Q: What does rev-vdW-DF2 give for CsAgCl4 (space group C2/c, #15)?
A: The magnetic moment is 0.00 Bohr magnetons per atom.